First-principles data

crystal & symmetry & case & expt. & theory & remark & result \\
\hline
tetragonal Y5SbBi4 & I4/m, #87 & - & - & MACE-MPA-0 (machine-learned potential) & - & average volume per atom 31.6 Å³/atom \\
α-niobium subcarbide & Pnma, #62 & substitutional scandium impurity at the niobium site (site 2 of 2), 1 out of 16 & - & HSE06 & - & substitutional energy 0.83 eV \\
orthorhombic Ti6V6CrCu2 intermetallic & Fmmm, #69 & - & - & MACE-MPA-0 (machine-learned potential) & - & E_form 0.00 eV/atom \\
trigonal LiRuF6 (lithium ruthenium fluoride) & P312, #149 & neutral hydrogen interstitial, calculated in a cell of 24 atoms & - & r2SCAN & - & largest displacement of a host atom 0.284 Å \\
RbScTe2 & P63/mmc & - & - & MACE-MPA-0+D3(BJ) (machine-learned potential) & - & lowest optical phonon frequency at Γ (imaginary shown as negative) 32.60 1/cm \\
rhombohedral In4Al3P7 (indium aluminum phosphide) & R3m, #160 & neutral vacancy on the indium sublattice (site 4 of 4), calculated in a cell of 42 atoms & - & PBEsol & doubtful & total spin moment per cell 0.164 μB; max. atomic spin moment ms 0.065 μB \\
triclinic Ca4GeTe3Se2 & P1, #1 & - & - & r2SCAN & doubtful & effective mass of electrons 0.45 m_0 \\
Cs3RbAu4O4 & Imm2 & - & - & PBEsol & - & modulus of rigidity (Hill average) 10.36 GPa; Young's modulus E in the Hill approximation 27.51 GPa; highest phonon frequency at q = 0 for the cell used in the calculation 544.3 1/cm; ΔE_mix vs. I4/mmm RbAuO and I4/mmm CsAuO 3.690 meV per atom; νH 0.328; polycrystalline longitudinal elastic wave velocity vl 2.364 km s⁻¹ \\
cubic ZrCu2Zn intermetallic & Fm-3m, #225 & (110) surface plane, slab thickness = 10.8 Å & - & MS1 & - & work function φ 3.91 eV \\
MgSnPb3Se5 & Cm & - & - & HSE06 & - & average distance from Pb to its 6 nearest neighbors 3.076 Å; average distance from Sn to its 6 nearest neighbors 3.037 Å \\
orthorhombic SmRh2Si2 (samarium rhodium silicide) & Fmmm, #69 & - & - & r2SCAN & - & near-Fermi-level density of states (DOS, window half-width ≈ 0.4 eV) 0.919 states/eV per atom; spin polarization near the Fermi level 60.95 % \\
monoclinic Sr3MoO6 (strontium molybdenum oxide) & P21/c, #14 & - & - & HSE06 & - & theoretical largest Eg near the Fermi energy 3.779 eV; theoretical energy gap between occupied and unoccupied states 3.779 eV \\
orthorhombic Ni6Co4CuAl intermetallic & Imm2, #44 & - & - & MACE-MPA-0 (machine-learned potential) & - & vt (polycrystal) 3.311 km s⁻¹; Debye temperature derived from elastic moduli 491.9 K \\
orthorhombic scandium sesquisulfide & Fddd, #70 & substitutional lanthanum impurity at the scandium site (site 2 of 2), 1 out of 16 & - & LDA & doubtful: it includes the strain energy of another functional's geometry & substitutional energy 0.39 eV \\
Sn3Si3CGe5 & Cm & neutral Sn vacancy (next to 1 C), 36-atom cell, from the pure elements & - & r2SCAN+D3(BJ)-ATM & - & formation energy E_f 2.54 eV \\
tetragonal Co2CuAl3 intermetallic & P4/mmm, #123 & - & - & HSE06 & doubtful: it includes the strain energy of another functional's geometry & E_form -0.36 eV/atom \\
monoclinic ZrTiSe4 (zirconium titanium selenide) & P2/m, #10 & substitutional lithium impurity at the titanium site, 1 out of 4 & - & PET-OMat-S (machine-learned potential) & doubtful: it includes the strain energy of another functional's geometry & substitutional energy 2.88 eV \\
B3 beryllium telluride & - & substitutional rhodium impurity at the beryllium site, 1 out of 27 & undoped BeTe (F-43m): band gap 2.8 eV (indirect) & DD-r2SCANH & doubtful & theoretical largest Eg near the Fermi energy 1.256 eV \\
rhombohedral VMo2C2 (vanadium molybdenum carbide) & R-3m, #166 & - & - & PBEsol & - & near-Fermi-level density of states (DOS, window half-width ≈ 0.2 eV) 0.536 states/eV per atom; modulus of rigidity (Hill average) 135.2 GPa; Young's modulus E in the Hill approximation 352.7 GPa; stiffness matrix element C11 527.8 GPa; stiffness matrix element C12 157.7 GPa; stiffness matrix element C13 213.4 GPa \\
trigonal Sn3Ta2SSe9 & P3m1, #156 & neutral vacancy on the selenium sublattice (site 2 of 9), supercell size: 45 atoms, reference: pure elements & - & r2SCAN+D3(BJ) & - & formation energy E_f 2.76 eV \\
trigonal Pt2In3 intermetallic & P-3m1, #164 & substitutional iron impurity at the indium site (6-fold site), dopant: Fe, 16.7% & - & PBEsol & - & near-Fermi-level density of states (DOS, window half-width ≈ 0.4 eV) 0.481 states/eV per atom; spin polarization near the Fermi level -39.46 %; total spin moment per cell 3.532 μB; max. atomic spin moment ms 3.227 μB \\
Nb5Ir4Pd & P4/mmm & (110) surface, 8.0 Å film & - & r2SCAN & - & average nearest-neighbour interatomic distance 2.665 Å; slab thickness between the outermost nuclei 6.261 Å; minimum atomic pair distance r_min 2.518 Å \\
NaBC & P63/mmc & Ge substituting for B, 1 in 18 & - & HSE06 & - & theoretical largest Eg near the Fermi energy 1.597 eV; theoretical energy gap between occupied and unoccupied states 0.000 eV \\
AgHS & Ama2 & - & - & PBEsol+D3(BJ) & - & theoretical band gap Eg 0.83 eV \\
monoclinic V2W3N5 (vanadium tungsten nitride) & Cm, #8 & neutral vacancy on the vanadium sublattice (site 1 of 2), calculated in a cell of 30 atoms & - & HSEsol & - & near-Fermi-level density of states (DOS, window half-width ≈ 0.4 eV) 0.258 states/eV per atom \\
NiAs-type titanium(II) sulfide & - & substitutional silver impurity at the titanium site, 1 out of 18 & - & LDA & - & near-Fermi-level density of states (DOS, window half-width ≈ 0.4 eV) 0.686 states/eV per atom \\
tetragonal Ca8Y intermetallic & I4/mmm, #139 & neutral vacancy on the calcium sublattice (next to 10 Ca and 2 Y), in the calcium-rich limit, using a cell of 27 atoms & - & PBEsol & - & formation energy E_f 1.28 eV \\
Al2BP3 & - & slab model of the (100) surface, around 7 Å in thickness, indices relative to the ordered structure's axes, outermost P exchanged for N & - & HISS & - & theoretical lowest direct bandgap 1.824 eV \\
hexagonal Ti4C3Sb & P63/mmc, #194 & substitutional phosphorus impurity at the carbon site (site 1 of 2), dopant: P, 16.7% & - & r2SCAN & - & near-Fermi-level density of states (DOS, window half-width ≈ 0.4 eV) 0.428 states/eV per atom \\
InAlP2 & I-42d & (110) surface, 8.0 Å film & - & r2SCAN & - & EA 3.95 eV \\
orthorhombic Hg3STe2 & Imm2, #44 & (010) surface plane, slab thickness = 6.7 Å & - & PBEsol & - & γ_surf 0.20 J m⁻² \\
H3OBr & - & 2D sheet & - & r2SCAN+D3(BJ)-ATM & doubtful & EA 2.07 eV \\